First-principles data

compound & symmetry & method & theoretical bandgap energy [eV] \\
\hline
vacancy-ordered double perovskite Rb$_2$ZrCl$_6$ & Fm-3m & r²SCAN+rVV10 & 3.94 \\
LuInSe$_2$ & R-3m & DD-r²SCANH with spin-orbit coupling & 1.12 \\
parkerite-type Rh$_3$Bi$_2$Se$_2$ & - & DFT-r2SCAN & 0.00 \\
Ca$_2$BiCl & R-3m & DFT-HSE06 & 0.97 \\
AgIn$_2$Se$_3$I & Cm & DFT-HSE06 & 1.36 \\
SrCu$_2$Sn$_2$ & I4/mmm & DFT-r2SCAN & 0.00 \\
Ba$_2$PBr & R-3m & r²SCAN+rVV10 & 1.39 \\
K2PtCl6-type Rb$_2$TiCl$_6$ & - & DFT-HSE06 & 3.46 \\
Ag$_2$SiS$_3$ & Cmc2$_1$ & DFT-HSE06 & 2.43 \\
Ca2PI & R-3m & DD-RSH-CAM with spin-orbit coupling & 2.81 \\
Ba$_2$BiCl & R-3m & DFT-HSE06 & 1.25 \\
K$_2$TiBr$_6$ & Fm-3m & DFT-HSE06 & 2.54 \\
Sr$_2$BiI & R-3m & DFT-HSE06 & 1.56 \\